With r2SCAN, we obtain for a Zn atom (bonded to 4 O; 3.07 Å from the defect) at an O vacancy with one H 2.4 Å away (charge -1; as H on metal; the missing O was bonded to 1 Ga and 3 Zn; the metals nearest to the vacant site are Zn at 1.6 Å, Ga at 1.8 Å, Zn at 2.0 Å, Zn at 2.5 Å and Zn at 3.5 Å) in amorphous gallium zinc oxide with an atomic Ga:Zn ratio of 1:2 (remark: such values missed their lab check; a learned potential made the glass; metals trap two of the electrons, and in HSE06 such forms are almost never as stable as charge +1) a ⁶⁷Zn quadrupole coupling constant (C_Q) of -23.8 MHz and an EFG asymmetry parameter η of 0.78. Calculations on an N atom (bonded to H, C and Si, and to Zr of the surface; donating an H bond to O) of intact adsorbed SiH2(NHtBu)2 on clean m-ZrO₂(1̄11) (adsorbed at a surface density of 0.75 × 10¹⁴ per cm²) with r²SCAN ΔSCF on r²SCAN+rVV10 geometries (remark: not checked against measurements) yield a core-level N 1s binding-energy shift (relative to N bonded to H, C and Si in gaseous SiH2(NHtBu)2) of -0.40 eV, an initial-state part of the N 1s shift (relative to N bonded to H, C and Si in gaseous SiH2(NHtBu)2) of 1.10 eV and a final-state (screening) part of the N 1s shift (relative to N bonded to H, C and Si in gaseous SiH2(NHtBu)2) of -1.50 eV. With HSE06 + a hydrogenic model with r²SCAN's band mass, we obtain for Li_Ge in α-Ge (remark: an unsure finite-size correction; spin-orbit coupling matters here, and is left out; may be too deep; this method missed its lab check) a (0/−) charge transition level above the VBM of 0.01 eV and a (0/−) charge transition level below the CBM of 0.75 eV. Calculations on Ta self-diffusion along the Σ11 (332)[1-10] symmetric tilt grain boundary in bcc Ta with RPBE (remark: the same calculation in r2SCAN missed its lab check) yield a Q = E_f + Em along [11̄0] (E_f = 0 if no defect must form) of 2.61 eV, a Q = E_f + Em along [113̄] (E_f = 0 if no defect must form) of 2.05 eV and an activation energy in the easiest direction minus the bulk value of -1.53 eV. Calculations on the band of the O-H stretch of weakly hydrogen-bonded OH bonded to Si (the higher in wavenumber of 2 such; 2 modes per cell) at the reacting site before the step Ru(chd)(CO)3 → Ru(chd)(CO)2* + CO (chd = 1,3-cyclohexadiene) on (101) surface of α-cristobalite SiO₂ with 4.9 Q³ silanols/nm² (cell area 1.6 nm²) with PBEsol (remark: not checked against measurements; rough, from few k-points) yield a sum of the two in-plane components of the infrared intensity per cell of 810 km/mol. Calculations on C on O's site with added H near the interface of amorphous HfO2 on amorphous InGaZn4O7 (3.7 Å into the amorphous InGaZn4O7 from interface 1) with HSE06 (remark: one site in one model; shallow levels aren't counted; the passivant doesn't stay bonded at the defect; includes a wider rearrangement of the stack) yield a charge state stable throughout the band gap of amorphous InGaZn₄O₇ of 5 e. Calculations on an In atom (neighbours O at 2.08, 2.13, 2.14, 2.41 and 2.58 Å; nearest metal Ga at 3.10 Å; 1.93 Å from the defect) with the most spin in its sphere at an O vacancy with one H 3.2 Å away (charge 0; as H on metal; the missing O was bonded to 3 In and 1 Ga; the metals nearest to the vacant site are In at 1.9 Å, Zn at 2.1 Å, In at 2.3 Å, Ga at 3.0 Å and Ga at 3.5 Å) in reduced-density amorphous InGaZnO₄ (ρ = 5.53 g cm⁻³) with HSE06 on r²SCAN geometries (remark: not checked against measurements; a learned potential made the glass; this method's Ga and In couplings were 30 to 70% too small in two measured radicals; the isotropic part lacks core polarization; this form is never the stable one in HSE06) yield an isotropic hyperfine interaction with the indium-115 nucleus of 4199 MHz, a smallest-magnitude eigenvalue of the In-115 hyperfine matrix of 4123 MHz, an intermediate-magnitude principal value of the ¹¹⁵In hyperfine tensor of 4130 MHz and a ¹¹⁵In hyperfine coupling tensor principal component (largest in magnitude) of 4343 MHz. Calculations on the first TS in the Si-N bond-breaking reaction of H₂F₃⁻(aq) with the SiCN model cluster Si(CH₃)₂(NH₂)-NHSiH₃ (3 further explicit waters, etchant at 1 mol/L, associative path; at this point: Si-F forms and H transfer) with ωB97M-V/SMD//B3LYP-D4 yield a Wiberg bond index of the Si–N bond to the leaving group of 0.83, a central Si atomic charge (IAO) of 1.59 e, an IAO partial charge of the leaving nitrogen atom of -1.17 e and a forming-bond Si–F Wiberg index of 0.10. Calculations on the ligand redistribution TaBr₅(g) + TiCl₄(g) → TaBr₄Cl(g) + TiBrCl₃(g) with PW6B95-D3(BJ) on a saddle from the learned potential OrbMol-v2 (remark: not checked against measurements; DFT didn't confirm this saddle) yield an electronic energy of the transition structure in step 1 of the 2-step singlet mechanism referenced to the isolated reactants of -28.7 kJ mol⁻¹. Calculations on a Zn atom (bonded to 4 O; 3.85 Å from the defect) at an O vacancy (charge +2; the missing O was bonded to 2 Ga and 1 Zn; nearest metals Zn at 1.9 Å, Ga at 2.5 Å, Ga at 2.8 Å, Ga at 2.8 Å and Ga at 3.2 Å) in amorphous gallium zinc oxide with an atomic Ga:Zn ratio of 2:1 with r2SCAN (remark: not checked against measurements; a learned potential made the glass; without the cell's charged background, about 0.2 eV higher per unit of positive charge; with the core hole its sign may differ) yield a ΔEB(Zn 1s, initial state) with respect to the pristine-film Zn average of 0.38 eV and an initial-state chemical shift of the Zn 1s XPS binding energy from the same atom's defect-free value of 0.23 eV. With r²SCAN+rVV10//rev-vdW-DF2, we obtain for the reaction H2* → 2 H* on Si-terminated IrSi(011) (axes b < a < c) precovered with 8.9 Cl per nm² (surface cell area 1.57 nm²) (remark: the same calculation in rev-vdW-DF2 missed its lab check on clean surfaces' barriers; it binds differently on the clean surface; the clean surface's value is doubtful; the top lies below the separated reactants or products) a ΔΔE_TS (covered − clean, each vs. gas phase) of -0.60 eV. Calculations on Ti on Si's site in Si2N2O (Cmc21) (net spin 0 μB at charge 0 and 1 μB at charge -1) with r2SCAN yield a mass-weighted displacement ΔQ between charge states 0 and -1 of 1.68 amu^½ Å and a peak atomic displacement for the 0/-1 charge-state pair of 0.22 Å.